First-principles data

At the r²SCAN on HSE06 geometries level, the Cl_O-Sr_Zr associate in monoclinic O2Zr (P21/c) (charge -2, spin 1/2, on the O site with 3 Zr at a mean 2.09 Å, about C1 symmetry, nucleus: Zr with 7 O at 2.05 to 2.27 Å, 5.57 Å from the atom with the most spin) (remark: hardly checked against measurements for such a metal; much of the isotropic part may be the PAW potential's error; the isotropic part is numerically unsure by about 3 MHz; the orbital term is left out, and may be large; the isotropic part lacks core polarization; in a test radical the isotropic part was over 25% off the all-electron value) shows a ⁹¹Zr isotropic hyperfine coupling constant of -5.01 MHz.
According to r²SCAN on HSE06 geometries, the point defect Ta_Hf in HfO4Zr (Pc) (polar orthorhombic phase, Hf and Zr in alternate (001) planes, charge -1, spin 1, about C1 symmetry, nucleus: Zr with 7 O at 2.05 to 2.33 Å, 3.36 Å from the atom with the most spin) (remark: hardly checked against measurements for such a metal; the isotropic part is numerically unsure by about 3 MHz; the isotropic part lacks core polarization; in a test radical the isotropic part was over 25% off the all-electron value) has a ⁹¹Zr isotropic hyperfine coupling constant of 5.05 MHz.